| Formula | Symmetry | Case | Functional | Nearest-neighbour Pd–Se distance, charge state +1 [angstrom] | Δr(Pd) from the lattice site, q = +1 [angstrom] | Nearest-neighbour Pd–Se distance, charge state 0 [angstrom] | Δr(Pd) from the lattice site, q = 0 [angstrom] | Nearest-neighbour Pd–Se distance, charge state -1 [angstrom] | Δr(Pd) from the lattice site, q = -1 [angstrom] |
|---|---|---|---|---|---|---|---|---|---|
| ordered Mg<sub>0.25</sub>Zn<sub>0.75</sub>Se | No. 215 | palladium dopant on a zinc site, alloy with ordered site occupancies | DD-RSH-CAM | 2.46 | 0.01 | 2.50 | 0.17 | 2.52 | 0.14 |
| MgZn7Se8 | F-43m | Pd on Mg's site, an ordered alloy | DD-RSH-CAM | 2.46 | 0.03 | 2.47 | 0.14 | 2.50 | 0.07 |